1. V<sub>2</sub>CSn MAX phase (space group #194), (11-20) slab, 4.6 Å thick layer: DFT (r2SCAN) average nearest-neighbor distance ⟨d<sub>NN</sub>⟩ 2.160 Å, slab thickness between the outermost nuclei 3.361 Å, minimum distance between any two atoms 1.917 Å
2. Fe2CoPd3 (space group P4/mmm), (110) surface, 3.7 Å film: DFT (r2SCAN) average nearest-neighbor distance ⟨d<sub>NN</sub>⟩ 2.555 Å, slab thickness between the outermost nuclei 1.924 Å, minimum distance between any two atoms 2.488 Å
3. Zr2CuSi4 (space group Cmcm), (001) surface, 7.3 Å film: DFT (r2SCAN) average nearest-neighbor distance ⟨d<sub>NN</sub>⟩ 2.471 Å, slab thickness between the outermost nuclei 5.746 Å, minimum distance between any two atoms 2.240 Å
4. In<sub>6</sub>Mg<sub>5</sub>Sr (space group #65), (010) slab, 7.1 Å thick layer: DFT (r2SCAN) average nearest-neighbor distance ⟨d<sub>NN</sub>⟩ 3.161 Å, slab thickness between the outermost nuclei 5.070 Å, minimum distance between any two atoms 3.076 Å
5. TaGa2Al (space group I4/mmm), (100) surface, 15.2 Å film: DFT (r2SCAN) average nearest-neighbor distance ⟨d<sub>NN</sub>⟩ 2.686 Å, slab thickness between the outermost nuclei 13.51 Å, minimum distance between any two atoms 2.634 Å
6. nickel bismuthide (NiBi) (space group #63), (100) slab, 9.2 Å thick layer: DFT (r2SCAN) average nearest-neighbor distance ⟨d<sub>NN</sub>⟩ 2.594 Å, slab thickness between the outermost nuclei 7.562 Å, minimum distance between any two atoms 2.452 Å
7. C14 TiZn2 (space group P63/mmc), (10-10) surface, 8.6 Å film: DFT-PBEsol average nearest-neighbor distance ⟨d<sub>NN</sub>⟩ 2.556 Å, slab thickness between the outermost nuclei 7.552 Å, minimum distance between any two atoms 2.378 Å
8. perovskite rubidium copper trifluoride (space group #140), (100) slab, 11.8 Å thick layer: DFT (r2SCAN) average nearest-neighbor distance ⟨d<sub>NN</sub>⟩ 2.064 Å, slab thickness between the outermost nuclei 11.33 Å, minimum distance between any two atoms 1.807 Å
9. RuThSi<sub>3</sub> (space group #107), (100) slab, 4.2 Å thick layer: DFT (r2SCAN) average nearest-neighbor distance ⟨d<sub>NN</sub>⟩ 2.532 Å, slab thickness between the outermost nuclei 2.271 Å, minimum distance between any two atoms 2.380 Å
10. CuAuYSi<sub>2</sub> (space group #119), (100) slab, 6.1 Å thick layer: DFT (r2SCAN) average nearest-neighbor distance ⟨d<sub>NN</sub>⟩ 2.514 Å, slab thickness between the outermost nuclei 4.513 Å, minimum distance between any two atoms 2.342 Å
11. Cu<sub>2</sub>Ag<sub>3</sub>Co (space group #12), (100) slab, 16.4 Å thick layer: DFT-PBEsol average nearest-neighbor distance ⟨d<sub>NN</sub>⟩ 2.558 Å, slab thickness between the outermost nuclei 15.07 Å, minimum distance between any two atoms 2.449 Å
12. ZnHg<sub>2</sub>Cd<sub>2</sub>Te<sub>5</sub> (space group #119), (100) slab, 9.1 Å thick layer: hybrid DFT (HSE06) average nearest-neighbor distance ⟨d<sub>NN</sub>⟩ 2.736 Å, slab thickness between the outermost nuclei 7.535 Å, minimum distance between any two atoms 2.619 Å
13. PoSbBr (space group #156), 2D slab, 2-layer: r2SCAN+D3(BJ) average nearest-neighbor distance ⟨d<sub>NN</sub>⟩ 3.035 Å, separation of the outermost nuclei along the surface normal 10.17 Å, average layer-to-layer distance 6.612 Å
14. MgHgS2 (space group Pna21), (100) surface, 3.5 Å film: hybrid DFT (HSE06) average nearest-neighbor distance ⟨d<sub>NN</sub>⟩ 2.388 Å, slab thickness between the outermost nuclei 1.819 Å, minimum distance between any two atoms 2.361 Å
15. AlTaY (space group #129), (100) slab, 10.1 Å thick layer: DFT (r2SCAN) average nearest-neighbor distance ⟨d<sub>NN</sub>⟩ 2.836 Å, slab thickness between the outermost nuclei 8.394 Å, minimum distance between any two atoms 2.718 Å
16. chalcopyrite-ordered GaInAs<sub>2</sub>, (110) slab, 8.3 Å thick layer: hybrid DFT (HSE06) average nearest-neighbor distance ⟨d<sub>NN</sub>⟩ 2.492 Å, slab thickness between the outermost nuclei 6.952 Å, minimum distance between any two atoms 2.427 Å